Simulation summary

crystal, space group, case, theory, remark, result
rock-salt LaS, -, "(001) facet, 11.6 Å film", PBEsol, -, average nearest-neighbor distance 2.840 Å; slab thickness d between the centres of the outermost atoms 8.909 Å; minimum distance between any two atoms 2.780 Å
InBr3, -, two-dimensional (2D) nanosheet, PBEsol, -, average nearest-neighbor distance 2.685 Å; vertical distance between the top and bottom atoms 3.108 Å; unit-cell parameter a 6.749 Å; average nearest-neighbor distance around In (CN = 6) 2.685 Å
AuGaTe2, "R3m, no. 160", "(11-20) facet, 4.4 Å film", PBEsol, -, average nearest-neighbor distance 2.605 Å; slab thickness d between the centres of the outermost atoms 3.402 Å; minimum distance between any two atoms 2.600 Å
LiAgF2, "Pmn2_1, no. 31", "(100) facet, 9.4 Å film", PBE, -, average nearest-neighbor distance 1.955 Å; slab thickness d between the centres of the outermost atoms 7.966 Å; minimum distance between any two atoms 1.809 Å
HfWN2, "P-6m2, no. 187", "(11-20) facet, 4.4 Å film", PBE, -, average nearest-neighbor distance 2.103 Å; slab thickness d between the centres of the outermost atoms 2.983 Å; minimum distance between any two atoms 2.031 Å
CrPS4, "C2/m, no. 12", "two-dimensional (2D) nanosheet, 2 layers", rev-vdW-DF2, -, average nearest-neighbor distance 2.115 Å; vertical distance between the top and bottom atoms 9.777 Å; mean layer spacing 6.113 Å
IrCo2, "C2/c, no. 15", "(001) facet, 4.2 Å film", PBE, -, average nearest-neighbor distance 2.490 Å; slab thickness d between the centres of the outermost atoms 2.033 Å; minimum distance between any two atoms 2.474 Å
MnFeCo, "P3m1, no. 156", "(11-20) facet, 6.1 Å film", PBEsol, doubtful, average nearest-neighbor distance 2.369 Å; slab thickness d between the centres of the outermost atoms 5.069 Å; minimum distance between any two atoms 2.337 Å
Li2Mg4CoAu, "R-3m, no. 166", "(11-20) facet, 4.5 Å film", PBEsol, -, average nearest-neighbor distance 2.625 Å; slab thickness d between the centres of the outermost atoms 2.692 Å; minimum distance between any two atoms 2.496 Å
In2SeS, "Cm, no. 8", "two-dimensional (2D) nanosheet, 1 layer", PBE+D3(BJ), -, average nearest-neighbor distance 2.569 Å; vertical distance between the top and bottom atoms 5.475 Å; unit-cell parameter a 3.951 Å; unit-cell edge length b 6.833 Å
HfVSi4, "Amm2, no. 38", "(010) facet, 7.1 Å film", PBE, -, average nearest-neighbor distance 2.481 Å; slab thickness d between the centres of the outermost atoms 6.033 Å; minimum distance between any two atoms 2.365 Å
Pb4S3Se, R-3m, "(10-10) surface, 4.9 Å film", PBE, -, average nearest-neighbor distance 2.777 Å; slab thickness d between the centres of the outermost atoms 3.228 Å; minimum distance between any two atoms 2.714 Å
HfPt2S6, "P-31m, no. 162", "two-dimensional (2D) nanosheet, 1 layer", r2SCAN+D3(BJ), -, average nearest-neighbor distance 2.416 Å; vertical distance between the top and bottom atoms 2.779 Å; unit-cell parameter a 6.038 Å
Ag3Pd, "Pm-3m, no. 221", "(111) facet, 4.7 Å film", PBE, -, average nearest-neighbor distance 2.792 Å; slab thickness d between the centres of the outermost atoms 2.419 Å; minimum distance between any two atoms 2.792 Å
SnGeSeTe, "R3m, no. 160", "(11-20) facet, 6.3 Å film", PBEsol, -, average nearest-neighbor distance 2.639 Å; slab thickness d between the centres of the outermost atoms 4.205 Å; minimum distance between any two atoms 2.556 Å
Zr4CN, "Cmmm, no. 65", "(100) facet, 7.6 Å film", PBEsol, -, average nearest-neighbor distance 2.239 Å; slab thickness d between the centres of the outermost atoms 6.527 Å; minimum distance between any two atoms 2.182 Å
NiAs-type BiNi, P63/mmc, "(10-10) surface, 3.6 Å film", PBEsol, -, average nearest-neighbor distance 2.608 Å; slab thickness d between the centres of the outermost atoms 2.069 Å; minimum distance between any two atoms 2.581 Å
Ga2Al3As4Sb, "R3m, no. 160", "(11-20) facet, 8.3 Å film", PBE, -, average nearest-neighbor distance 2.492 Å; slab thickness d between the centres of the outermost atoms 7.354 Å; minimum distance between any two atoms 2.458 Å
La2HgPbSi2, "Imm2, no. 44", "(010) facet, 4.6 Å film", PBEsol, -, average nearest-neighbor distance 2.758 Å; slab thickness d between the centres of the outermost atoms 2.935 Å; minimum distance between any two atoms 2.571 Å
W2GeSi, P-6m2, "(11-20) surface, 9.4 Å film", PBEsol, -, average nearest-neighbor distance 2.497 Å; slab thickness d between the centres of the outermost atoms 8.468 Å; minimum distance between any two atoms 2.397 Å
BaSi, "Cmcm, no. 63", "(001) facet, 4.1 Å film", PBEsol, -, average nearest-neighbor distance 2.814 Å; slab thickness d between the centres of the outermost atoms 2.544 Å; minimum distance between any two atoms 2.292 Å
SrAs, "P-62m, no. 189", "(10-10) facet, 21.4 Å film", PBEsol, -, average nearest-neighbor distance 2.826 Å; slab thickness d between the centres of the outermost atoms 19.00 Å; minimum distance between any two atoms 2.509 Å
CaNiPI, "R3m, no. 160", "two-dimensional (2D) nanosheet, 2 layers", PBE+D3(BJ), -, average nearest-neighbor distance 2.623 Å; vertical distance between the top and bottom atoms 11.56 Å; mean layer spacing 7.375 Å
HfNiGeSi, "Pmn2_1, no. 31", "(100) facet, 3.9 Å film", PBEsol, -, average nearest-neighbor distance 2.415 Å; slab thickness d between the centres of the outermost atoms 2.506 Å; minimum distance between any two atoms 2.305 Å
A7 Sb, -, "(0001) facet, 7.4 Å film", PBEsol, -, average nearest-neighbor distance 2.911 Å; slab thickness d between the centres of the outermost atoms 5.219 Å; minimum distance between any two atoms 2.911 Å
ZrNb2CN2, "I4/mmm, no. 139", "(001) facet, 20.0 Å film", PBEsol, -, average nearest-neighbor distance 2.173 Å; slab thickness d between the centres of the outermost atoms 17.91 Å; minimum distance between any two atoms 2.029 Å
KBiS2, R-3m, "(11-20) surface, 8.3 Å film", r²SCAN, -, average nearest-neighbor distance 2.717 Å; slab thickness d between the centres of the outermost atoms 6.884 Å; minimum distance between any two atoms 2.556 Å
PtNiGe2, "Pmc2_1, no. 26", "(010) facet, 18.2 Å film", PBE, -, average nearest-neighbor distance 2.420 Å; slab thickness d between the centres of the outermost atoms 16.74 Å; minimum distance between any two atoms 2.394 Å
GaNbO4, "Cmmm, no. 65", "(010) facet, 10.0 Å film", PBEsol, -, average nearest-neighbor distance 1.948 Å; slab thickness d between the centres of the outermost atoms 9.157 Å; minimum distance between any two atoms 1.907 Å
CrF2, P21/c, "(001) surface, 11.8 Å film", PBEsol, -, average nearest-neighbor distance 1.962 Å; slab thickness d between the centres of the outermost atoms 11.09 Å; minimum distance between any two atoms 1.937 Å
VSi2, -, "(0001)-oriented film, about 8 Å thick, with Cr for the outermost V", PBEsol, -, average nearest-neighbor distance 2.418 Å; vertical distance between the top and bottom atoms 6.434 Å; shortest interatomic distance between a substituted site and the remainder of the film 2.326 Å
RuTi, -, "(110)-oriented film, about 9 Å thick, with Nb for the outermost Ti", PBE, -, average nearest-neighbor distance 2.616 Å; vertical distance between the top and bottom atoms 6.797 Å; shortest interatomic distance between a substituted site and the remainder of the film 2.679 Å